Formula, Symmetry, Theory, Remark, Total energy with respect to the P6/mmm configuration with 60% unlike-atom pairs [meV/atom]
Ru3GaGe2, P-6m2, r2SCAN+SOC, doubtful: it includes the strain energy of another functional's geometry, 86.69